formula, space group, method, absorption of a small sphere in water (400 to 700 nm) [μm²/μm³], absorption of a small sphere in water (700 to 1350 nm) [μm²/μm³]
Hf2IrGe2, C2/m, r²SCAN, 11, 4.8
Zr2TaC3, "I4/mmm, #139", r²SCAN, 12, 12
Nd2Ni2Al, "Immm, #71", r²SCAN, 16, 4.8
Y2GaSi2, "C2/m, #12", r²SCAN, 14, 5.3
D019 Fe3Sn, "P63/mmc, #194", r²SCAN, 16, 6.6
Sr2CaZn2, "P4/mbm, #127", r²SCAN, 68, 4.8
Ag2Zn2Ga, C2/c, r²SCAN, 9.6, 3.6
Fe4Zn, "Fmmm, #69", r²SCAN, 18, 5.6
LiIn2PaTe4, "P2/m, #10", r2SCAN+rVV10, 8.5, 2.0
YAgSi, "Pnma, #62", r²SCAN, 14, 3.4
YNb2Ga4, "I4/mmm, #139", r²SCAN, 11, 6.2
AuRh2S4, "Fd-3m, #227", r²SCAN, 12, 2.7
ZrCo2Al5, "I4/mmm, #139", r²SCAN, 13, 5.6
Sc4TiN5, I4/mmm, r²SCAN, 8.0, 17
Au5In2Sb2, "P-1, #2", r²SCAN, 9.4, 1.9
Y2PtSe, Cmcm, r²SCAN, 18, 13
Ca5In3, "P-62m, #189", r²SCAN, 30, 5.8
TiTaB4, "I-4m2, #119", r²SCAN, 20, 3.9
SrMgAg2, P63/mmc, r²SCAN, 39, 5.0
ScTiIrZn, "F-43m, #216", r²SCAN, 16, 5.1
CaNiZn11, C2/m, r²SCAN, 12, 3.5
Hf2FeAl, "P4/mmm, #123", r²SCAN, 9.4, 4.7
TaNbRhAu, P4mm, r²SCAN, 9.3, 4.4
ZrTa8Nb2, "C2/m, #12", r²SCAN, 18, 3.5
Sr2GeSbAs, "P21/m, #11", r2SCAN+rVV10, 8.7, 3.7
SrMn2O6, "P-31m, #162", r2SCAN+U, 5.1, 11
ScMg3Pt12, P4/mmm, r²SCAN, 11, 4.6
Mg4Ag, I4/m, r²SCAN, 5.5, 1.9
ZrNi2Ge2, "P4/nmm, #129", r²SCAN, 13, 5.6
Pt3Al2, "P-3m1, #164", r²SCAN, 20, 4.9
Sr2NiSn6, "Amm2, #38", r²SCAN, 20, 5.1
Ni5Al3, "Pbam, #55", r²SCAN, 23, 4.4